Calculated properties

compound & symmetry & system & method & remark & result \\
\hline
Cs$_2$CaSnBr$_6$ & P2$_1$/c, monoclinic & - & r2SCAN+rVV10 & - & formation energy -1.80 eV/atom \\
Hg2CdSeS2 & Cmc21 & interstitial H & a hydrogen-like model (on r2SCAN's band mass) & a hydrogen-like estimate & defect's donor level, below the conduction-band bottom 0.00 eV; defect's deepest level, from the nearer band edge 0.00 eV \\
CuV$_3$O$_9$ & C2/c, monoclinic & - & r2SCAN & - & shear modulus 16 GPa; Young's modulus 43 GPa \\
spinel zinc aluminum selenide(3 1 1) surface & - & - & r2SCAN & - & surface energy 0.49 J/m2 \\
Ca3Th3F16 & P321 & (02-21) surface & r2SCAN+rVV10 & may be polar & surface energy 0.80 J/m2 \\
Zr$_3$TaN$_4$ & P4/mmm, tetragonal & - & r2SCAN & - & volume 11.7 Å³/atom \\
Sr$_3$Lu(BO$_3$)$_3$ & P6$_3$mc, hexagonal & - & HSE06 & - & computed band gap 5.44 eV \\
HfReO$_4$(AsO$_4$) & P2$_1$/m, monoclinic & - & r2SCAN+rVV10 & - & volume 17.6 Å³/atom \\
yttrium oxysulfate (Y$_2$O$_2$(SO$_4$)) & C2/c, monoclinic & - & r2SCAN+rVV10 & - & computed band gap 5.89 eV \\
Zn2AlO3F & P41 & - & HSE06 & - & computed least direct gap 4.13 eV \\
Mo19Si5B16 & P-4m2 & - & r2SCAN & - & formation energy -0.48 eV/atom \\
TiTa$_2$O$_7$ & C2/c, monoclinic & ion: H, by: interstitial, directions: 1 & r2SCAN (on a learned potential's structures, which DFT didn't relax again where its forces were small, with any size correction from that potential's own relaxations) & - & migration barrier for interstitial H along the easiest path 0.64 eV \\